| Crystal | Case | Theory | Enthalpy of formation [eV per atom] |
|---|---|---|---|
| 3R-Nb<sub>2</sub>CS<sub>2</sub> | 2D form, number of layers: 1 | r2SCAN+D3(BJ) | -1.04 |